First-principles data

r2SCAN predicts that a substitutional Ti impurity at the vanadium site (Ti_V) in VN in P-6m2 has a q_Bader(Ti) of 1.70 e, a Ti magnetic moment of 0 μ_B, a defect relaxation volume of 2.3 Å^3, a shortest Ti-N interatomic distance of 2.08 Å and a shortest Ti-V interatomic distance of 2.64 Å.

r2SCAN predicts that a substitutional Ti impurity at the Mo site (Ti_Mo) in Mo3Si in Pm-3n has a q_Bader(Ti) of 1.21 e, a Ti magnetic moment of 0 μ_B, a defect relaxation volume of -0.1 Å^3, a shortest Ti-Mo interatomic distance of 2.42 Å and a shortest Ti-Si interatomic distance of 2.71 Å.

r2SCAN on r2SCAN+rVV10 geometries gives a surface Ti atom (bonded to 5 N, and to Si of the adsorbate; 0.1 Å below the adsorbate-free surface's top heavy atom; one of 2 alike) beside the adsorbed product of the step Si2Cl6 → SiCl3* + SiCl3* (SiCl3 = trichlorosilyl) on clean TiN(100) surface (coverage 0.86 × 10¹⁴ cm⁻²) (remark: the product may have lower forms) a ground-state q_Bader(Ti) of 1.79 e and a final-state partial charge on Ti from Bader analysis, including the charge of the core hole of 1.41 e.

r2SCAN predicts that the H–Ti complex (H_i–Ti_Hf) in zircon-type HfSiO4 (charge +1, atom: Ti with 8 O at 1.91 to 2.33 Å, part of the defect) has a Ti Bader charge q (ground state) of 2.37 e.

r2SCAN gives Ti on In's site next to interstitial O in bixbyite In2O3 in Ia-3 (charge +1, on the In site with 6 O at 2.13 to 2.23 Å, atom: Ti with 7 O at 1.97 to 2.15 Å, part of the defect) a Ti Bader charge q (ground state) of 2.29 e.

r2SCAN predicts that an extra Ti atom in amorphous Al2O3 (charge 0, mean over cells) (remark: a learned potential made the glass; charge or spin leaves the guest in some cells) has a Bader charge of Ti in the initial state of the migration of 1.46 e, a M_tot at the migration IS of 2 μ_B, a Ti nearest-neighbor distance before migration of 2.03 Å and a strain energy of the glass in the initial state of migration of 7.73 eV.

r2SCAN on r2SCAN+rVV10 geometries predicts that a surface Ti atom (bonded to 8 Si, and to O of the adsorbate; 0.1 Å above the adsorbate-free surface's top heavy atom; one of 2 alike) beside intact adsorbed Ti(OiPr)4 on clean (001) face of TiSi2 in the C54 structure (coverage 0.64 × 10¹⁴ cm⁻²) (remark: the thin slab distorts; the surface is metastable, as it has a lower form) has a ground-state q_Bader(Ti) of 1.44 e and a final-state partial charge on Ti from Bader analysis, including the charge of the core hole of 1.03 e.

r2SCAN gives Ti diffusion by exchange with a vacancy in IrO2 in P42/mnm (Ir-site substitutional–vacancy pair, vacancy also on the Ir site) a Bader atomic charge of titanium in the transition-state configuration of 2.30 e, a m_Ti at the TS of 0 μ_B, a defect relaxation volume in the saddle-point configuration of 3.8 Å^3 and a shortest Ti–O separation in the transition-state geometry of 1.76 Å.

r2SCAN on r2SCAN+rVV10 geometries gives a Ti atom (in C6H18N3Ti; bonded to 3 N, and to Ta of the surface) of the adsorbed product of the step Ti(NMe2)4 → Ti(NMe2)3* + NMe2* on bare Ta(110) (coverage 0.81 per nm²) (remark: the product may have lower forms) a ground-state q_Bader(Ti) of 1.55 e, a final-state partial charge on Ti from Bader analysis, including the charge of the core hole of 1.12 e and a screening electrons gained by the adsorbate with the core hole (Bader count, which overstates charge transfer) of 1.24.

r2SCAN predicts that Ti on W's site in amorphous W39Si23N38 (mean over sites) (remark: a learned potential made the glass) has a QTAIM charge of Ti of 1.50 e, an atoms-in-molecules (AIM) volume of Ti of 9.7 Å^3, a μ(Ti) of 0 μ_B and a distance between Ti and the closest atom of 2.03 Å.

r2SCAN on r2SCAN+rVV10 geometries gives a surface Ti atom (bonded to 5 O, and to N of the adsorbate; 1.2 Å below the adsorbate-free surface's top heavy atom; one of 2 alike) beside reacted Hf(NMe2)4 (split into C6H18HfN3 (on O and Ti) and C2H6N (on Ti)) on bare (110) surface of rutile TiO2 (coverage 0.87 × 10¹⁴ cm⁻²) (remark: other products may be lower; less sure, as electrons probably drifted into a level that the hole pulls down) a final-state partial charge on Ti from Bader analysis, including the charge of the core hole of 2.05 e.

r2SCAN on r2SCAN+rVV10 geometries gives a surface Ti atom (bonded to H and 9 Ti, and to O of the adsorbate; level with the adsorbate-free surface's top heavy atom) beside reacted MeOH (split into CH3O (on Ti) and H (on Ti)) on bare Ti(0001) (coverage 0.84 per nm²) (remark: other products may be lower) a ground-state q_Bader(Ti) of 0.56 e and a final-state partial charge on Ti from Bader analysis, including the charge of the core hole of -0.15 e.